First-principles data

When Fr3RbS2 (P-4m2) is calculated with r2SCAN+rVV10, the electron effective mass in the ab plane is 0.30 m_0 and the c-axis electron effective mass is 0.31 m_0.

When Rb2F13 (P-1) is calculated with r2SCAN meta-GGA, the me* at 11° from b is 5.9 m_0 and the effective electron mass at 19° to the a* axis is 16 m_0.